Simulation summary

According to DFT-r2SCAN, Al2ReO6 in P-31m has a ρ of 6.70 g/cc, a formation energy with respect to competing phases of 112 meV/atom, a cohesion energy of 6.04 eV atom⁻¹ and a DOS(EF) of 0.26 per eV per atom.
At the DFT-r2SCAN level, tetragonal lithium tetrahydridoberyllate in P-42c, no. 112 shows a ρ of 0.43 g/cc, a formation energy with respect to competing phases of 92 meV/atom and a cohesion energy of 2.59 eV atom⁻¹.
According to DFT-r2SCAN, YMg2Rh5Bi2 in R-3m has a magnetic moment per atom of 0.00 μ_B/atom.
According to DFT-r2SCAN, monoclinic AgSeO4 in C2/c, no. 15 has a formation energy per atom of -0.46 eV atom⁻¹.
According to DFT-r2SCAN, monoclinic Ca2Al2B4O11 in C2/c, no. 15 has a magnetic moment per atom of 0.00 μ_B/atom.
At the DFT-r2SCAN level, rhombohedral ScLuN2 in R-3m, no. 166 shows a theoretical VBM–CBM gap of 0.20 eV.
According to r²SCAN+D4, hexagonal lutetium trihydroxide in P63, no. 173 has a ρ of 5.67 g/cc.
At the DFT-r2SCAN level, hexagonal Cd3Gd in P63/mmc, no. 194 shows a ρ of 8.68 g/cc, a formation energy with respect to competing phases of -10 meV/atom, a cohesion energy of 2.11 eV atom⁻¹ and a DOS(EF) of 0.45 per eV per atom.
According to DFT-PBE, monoclinic PdCs2TeO5 in Pm, no. 6 has a magnetic moment per atom of 0.00 μ_B/atom.
At the r²SCAN+D4 level, tetragonal AlLiSi2O6 in I-42d, no. 122 shows a magnetic moment per atom of 0.00 μ_B/atom.
According to DFT-r2SCAN, orthorhombic ScLiSiO4 in Pmn21, no. 31 has a magnetic moment per atom of 0.00 μ_B/atom.
According to r²SCAN+rVV10, rhombohedral rhodium monotelluride in R-3m, no. 166 has a theoretical VBM–CBM gap of 0.00 eV.
According to DFT-r2SCAN, trigonal Zr6O in P-31m, no. 162 has a ρ of 6.53 g/cc, a formation energy with respect to competing phases of 15 meV/atom, a cohesion energy of 6.14 eV atom⁻¹ and a DOS(EF) of 0.57 per eV per atom.
At the r²SCAN+rVV10 level, orthorhombic SnCu2RaTe4 in I222, no. 23 shows a magnetic moment per atom of 0.00 μ_B/atom.
At the DFT-HSE06 level, rhombohedral Sn3SrCs4Se9 in R3, no. 146 shows a theoretical smallest direct band-gap energy Eg,dir of 2.63 eV.
According to DFT-PBE, La2IrSi2 in Cc has a theoretical VBM–CBM gap of 0.00 eV.
According to DFT-r2SCAN, hexagonal Bi3MgLu2 in P63/mcm, no. 193 has a ρ of 9.27 g/cc, a formation energy with respect to competing phases of 85 meV/atom, a cohesion energy of 3.48 eV atom⁻¹ and a DOS(EF) of 0.34 per eV per atom.
According to DFT-PBE, tetragonal ScSmGe in I4/mmm, no. 139 has a ρ of 6.11 g/cc, a formation energy with respect to competing phases of -12 meV/atom and a DOS(EF) of 0.91 per eV per atom.
According to DFT-r2SCAN, hexagonal Pt2ErB in P6222, no. 180 has a volume of 16.0 Å^3/atom.
According to HISS, LiZnP in F-43m has a HISS-predicted energy gap of 2.20 eV and a theoretical HISS minimum direct gap minus fundamental gap of 0.64 eV. Measurements on it find a band gap of 2.04 eV (half-Heusler).
According to diffusion Monte Carlo on cohesion (with LDA's fixed nodes), cubic dicalcium silicide has a diffusion Monte Carlo cohesive energy of 3.23 eV atom⁻¹.
At the r²SCAN+D3 level, monoclinic LuSb3F12 in Cm, no. 8 (gap: HSE06, wavelength: 589, thickness: 500) shows a theoretical EP at the smallest direct gap of 1.07 eV.
At the DFT-PBE level, monoclinic SnScKS4 in P21/m, no. 11 shows a ρ of 2.91 g/cc, a formation energy with respect to competing phases of -21 meV/atom and a cohesion energy of 4.12 eV atom⁻¹.
According to DFT-r2SCAN, rhombohedral Ta4UC5 in R-3m, no. 166 (remark: the magnetic order is undecided) has a largest atomic magnetic moment of 0.99 μ_B, a μ_0M_s of 0.00 T, a magnitude of the spin polarization at the Fermi level of 0.0 % and an energy change from FM to the most stable non-FM ordering of -2 meV per magnetic atom.
According to r²SCAN+U+rVV10, orthorhombic CrBa4O5 in Cmcm, no. 63 has a largest atomic magnetic moment of 2.85 μ_B, a μ_0M_s of 0.00 T and an energy change from FM to the most stable non-FM ordering of -136 meV per magnetic atom.
At the DFT-r2SCAN level, AuGa3 in P4/nmm shows a magnetic moment per atom of 0.00 μ_B/atom.
At the DFT-PBE level, NaScIn2F6 in Fm-3m shows a theoretical smallest direct band-gap energy Eg,dir of 3.51 eV.
At the DFT-r2SCAN level, hexagonal InZnLa in P63/mmc, no. 194 shows a volume of 26.1 Å^3/atom.
At the r²SCAN+rVV10 level, monoclinic NaOH·4H2O in Pm, no. 6 shows a magnetic moment per atom of 0.00 μ_B/atom.
According to DFT-PBE, full-Heusler SnHfNi2 has a ρ of 11.08 g/cc, a formation energy with respect to competing phases of 51 meV/atom, a cohesion energy of 5.25 eV atom⁻¹ and a DOS(EF) of 0.52 per eV per atom. As measured, it has a density of 11.35 g/cm³ (AlCu2Mn type, powder, X-ray density).
According to DFT-r2SCAN, cubic ordered CoGa0.5Al0.5 in Fm-3m, no. 225 has a ρ of 7.74 g/cc, a formation energy with respect to competing phases of 2 meV/atom, a cohesion energy of 4.33 eV atom⁻¹ and a DOS(EF) of 0.21 per eV per atom.
At the r²SCAN+rVV10 level, TlPb7Cl15 in R3m shows a formation energy per atom of -1.38 eV atom⁻¹.